DFT-PBE predicts that Pb₃HgS₄ [P3m1] (remark: doubtful: it includes the strain energy of another functional's geometry) has a formation energy from the elements of -0.33 eV/atom. rigid-ion Morse (force field) gives Ba3Ti2SnO9 [P4/mmm] an average volume per atom of 13.2 Å^3/atom. DFT-PBEsol predicts that Ti₂SiGe [C2/m] (-3.6% biaxial strain in the (001) plane) has a cell parameter a of 8.084 angstrom, a b lattice parameter of 3.497 angstrom, a c-axis lattice parameter of 4.502 angstrom, a density ρ of 5.614 g/cc, an average nearest-neighbor distance of 2.551 angstrom and a minimum first-shell coordination distance d_min of Si of 2.541 angstrom. DFT-PBE gives Cs₂TlBiBr₆ [Fm3̄m] a directional harmonic mean hole mass ⟨1/m_h*⟩⁻¹ of 0.185 m_e. DFT-PBE predicts that NbW2 [I4/mmm] has a formation energy from the elements of -0.06 eV/atom. DFT-r2SCAN predicts that KTl₂AsO₄ [I4̄2m] has a calculated E_gap of 0.93 eV. DFT-r2SCAN gives HgCdSTe [P4̄m2] a formation energy from the elements of -0.42 eV/atom. SevenNet-l3i5 (machine-learned potential) predicts that Sr₂MnFeO₆ [P4/mmm] (remark: without LO-TO splitting) has a highest-frequency Γ mode without LO–TO splitting of 476 cm^-1. GFN1-xTB (tight binding) predicts that GeSi₇ [C2/m] (-0.75% biaxial strain in the (010) plane) has a calculated E_gap of 0.30 eV. DFT-r2SCAN gives GaAl2BAs4 [Cm] an electron effective mass m* of 0.21 m_e. DFT-HSE06 gives Hf₃Si₃N₈ [Pm] a calculated minimum direct band gap of 3.288 eV. DFT-PBE gives PtPdSi2 [P21/m] an electronic density of states near the Fermi level (within about 0.2 eV) of 0.251 states/eV per atom. PW91 gives PtTi [P4/mmm] an electronic density of states near the Fermi level (within about 0.4 eV) of 1.161 states/eV per atom. DFT-PBEsol gives Mn₂ReCSn [P4/mmm] (+0.5% biaxial strain in the (001) plane) an out-of-plane strain normal to (001) of -0.192 %. HSE06@PBE gives MgZnSn₂O₆ [Cm] a calculated minimum direct band gap of 3.406 eV. GLLB-SC predicts that Mg2H2GeO5 [Imm2] (+4.5% shear strain between [010] and [001]) (remark: doubtful: the cell may not be fully relaxed) has a calculated E_gap of 7.28 eV.